DFT results

[DFT (PBEsol)] Al diffusion in bulk Mo (remark: the same calculation in r2SCAN missed its lab check): relative energy of substitutional Al, referenced to the most stable Al state there = 0.00 eV, ΔE(Al_Mo–V_Mo) vs. the lowest-energy Al configuration there = 2.90 eV